{"formula": "free-standing (100) slab of polar orthorhombic (Pca21) Hf₀.₅Zr₀.₅O₂ with 6 cation layers", "case": "polar axis c, Hf and Zr in alternate planes, at +3% biaxial strain, bare", "xc": "r2SCAN+rVV10", "remark": "not checked against measurements; it may have no barrier to the lower form; only metastable", "surface stress f along the 5.19 Å cell axis (f > 0 for tension) [N/m]": -3.63, "transverse surface stress (90° to the 5.19 Å cell axis, tensile > 0) [N/m]": -2.54, "absolute off-diagonal component of the surface stress tensor, with one axis along the 5.19 Å cell edge [N/m]": 1.22}